Computed values

## BaO$_{6}$SrV$_{2}$ (Fm-3m)
PET-OMat-S (machine-learned potential) results
longitudinal speed of sound in a polycrystal: 6.758 km/s
transverse speed of sound in a polycrystal: 3.636 km/s
elastic Debye temperature: 521.7 K